First-principles data

compound & space group & case & functional & remark & result \\
\hline
Li2MgIr & F-43m & - & PBE & - & net moment 0.0 μB per atom \\
Rb3P & P63/mmc & - & LAK & - & density 3.00 g/cm³; energy above competing phases 10 meV/atom \\
RbTlH2 & Cmcm & - & r²SCAN & - & net moment 0.0 μB per atom \\
Na2AuGe & P6_3/mmc & - & r²SCAN & - & net moment 0.0 μB per atom \\
GeSi2N4 & Fd-3m & - & PBE & - & shear modulus 211 GPa; Young's modulus 499 GPa \\
RbIO3 & R3m & - & diffusion Monte Carlo on cohesion (with LDA's fixed nodes, against r2SCAN+rVV10) & - & correction by diffusion Monte Carlo to the cohesive energy -0.20 eV per atom \\
Cr2O3F3 & R3 & - & r2SCAN+U & the magnetic order is undecided & largest atomic moment 2.23 μB; magnetisation 0.39 T; lead of parallel spins over the best other order 0.0 meV per magnetic atom \\
Tl2PaUO6 & Fm-3m & - & r2SCAN+U & the magnetic order is undecided & net moment 0.0 μB per atom \\
K4Pt3O8 & R-3m & - & r²SCAN & the crystal is unstable & energy to give off O2 -0.65 eV per molecule \\
Hf2OsIr & Fm-3m & treated as non-magnetic & r²SCAN & - & energy of formation -0.8 eV per atom \\
CsAs2F7 & P2/c & - & PBEsol & - & energy of formation -2.3 eV per atom \\
CuNbO3 & C2/m & - & r²SCAN & - & density 4.93 g/cm³; energy above competing phases 28 meV/atom; cohesive energy 5.91 eV/atom \\